First-principles data

Ni₂Co₂Fe₃Mn₃ (space group P4mm, #99) was studied in PET-OMat-S (machine-learned potential), where its bulk modulus equals 99 GPa.
Within HSE06, a neutral Mg vacancy (V_{Mg}) in Pt₂LaMg₂ (space group P4/mmm, #123) (30-atom cell, chemical potentials of the pure elements) (remark: doubtful: it includes the strain energy of another functional's geometry) is found to have a formation energy E_f of 1.55 eV.